At the rev-vdW-DF2 level, the reaction CH3CH2OH* → CH3CH2O* + H* on Ru(0001) precovered with 11.8 F per nm² (1.02 nm² cell) shows a breaking O-H bond distance at the TS of 1.57 Å, a magnitude of the TS imaginary frequency with the slab atoms held fixed of 857 cm-1, a net adsorbate charge at the transition state from Bader analysis of -0.06 e and an E_ZPE(TS) − E_ZPE(IS) of -0.23 eV.